Simulation summary

We ran PET-MAD corrected by r2SCAN, by classical dynamics on Cu5BaS4 (#8) (element: Cu, temperature: 600, vacancies: 0) and found that its Arrhenius barrier E_act for Cu diffusion in the ideal crystal, by MD with a DFT-corrected force field is 0.28 eV.